{"formula": "TaTiGe2Si2", "sg": "C2, no. 5", "case": "In(Si) defect (10-fold site), 12.5% In", "xc": "r2SCAN", "electronic DOS in a window of about ±0.4 eV centered on the Fermi energy [states/eV per atom]": 0.286}
{"formula": "AlGaN2", "sg": "P3m1, no. 156", "case": "neutral Ga(i) defect, 36-atom cell, from the pure elements", "xc": "PET-OMat-S (machine-learned potential)", "formation enthalpy [eV]": 8.40}
{"formula": "PtCu2", "sg": "Immm", "case": "(001) surface, 11.9 Å film", "xc": "r2SCAN", "remark": "doubtful: it includes the strain energy of another functional's geometry", "surface energy σ [J m-2]": 1.62}
{"formula": "CoPdSi2", "sg": "P21", "case": "(100) surface, 9.3 Å film", "xc": "PBE", "WF [eV]": 4.60}
{"formula": "In4As3P", "sg": "P-43m, no. 215", "case": "neutral O(i) defect, 32-atom cell", "xc": "PBE", "max. displacement of host atoms [angstrom]": 0.599}
{"formula": "Mo2WS6", "sg": "Cm, no. 8", "xc": "SevenNet-l3i5+D3(BJ) (machine-learned potential)", "average volume per atom [A^3/atom]": 17.3}
{"formula": "Zn2MgBa3B3O9F3", "sg": "R3, no. 146", "xc": "rSCAN", "remark": "doubtful: it includes the strain energy of another functional's geometry", "E_mix (ref. BaZnBO3F and BaMgBO3F, both P-6) [meV/atom]": -1.234}
{"formula": "Zn4RbAs3", "sg": "P4/mmm, no. 123", "case": "Te(As) defect (8-fold site), 1 in 12", "xc": "r2SCAN", "lattice parameter a [angstrom]": 4.241, "unit-cell parameter c [angstrom]": 10.31, "avg. dopant–NN distance (8 neighbors) [angstrom]": 2.867, "volume change per atom [%]": 3.237}
{"formula": "molybdite (MoO3)", "case": "two-dimensional structure, 2 layers", "xc": "PBE0@PBE", "IP [eV]": 9.96, "lab value": "MoO3 (Pnma): ionisation energy 9.5 eV"}
{"formula": "Zn3Mg2O5", "sg": "Cm, no. 8", "xc": "PBEsol", "remark": "doubtful", "harmonic mean of the directional hole effective masses [m0]": 0.718}
{"formula": "HfN", "sg": "P63/mmc", "case": "neutral N vacancy, 36-atom cell", "xc": "PBEsol", "average outward relaxation of the first-neighbor shell around the defect [angstrom]": 0.026, "max. displacement of host atoms [angstrom]": 0.071}
{"formula": "Se2S7", "sg": "P1, no. 1", "xc": "PBE+D3(BJ)", "remark": "doubtful", "harmonic mean of the directional hole effective masses [m0]": 0.586}
{"formula": "ZrHf3", "sg": "P-6m2, no. 187", "xc": "PBE", "remark": "without LO-TO splitting", "ω_max(Γ) [cm-1]": 129}
{"formula": "β-TiBr3", "sg": "P63/mcm", "case": "Sn substituting for Ti, 1 in 6", "xc": "SCAN", "electronic DOS in a window of about ±0.4 eV centered on the Fermi energy [states/eV per atom]": 0.316, "spin polarisation of the electronic states near the Fermi level [%]": 31.52, "total magnetization of the cell [μ_B]": 0.285, "maximum atom-resolved spin moment [μ_B]": 0.308}
{"formula": "PdF2-type MgF2", "case": "Cu(Mg) defect, 25% Cu", "xc": "PBEsol", "avg. dopant–NN distance (6 neighbors) [angstrom]": 2.053, "volume change per atom [%]": 1.488}
{"formula": "Ti3Zn2O8(0001)", "sg": "R-3m, no. 166", "case": "14.1 Å film", "xc": "LDA", "remark": "doubtful: it includes the strain energy of another functional's geometry", "surface energy σ [J m-2]": 0.43}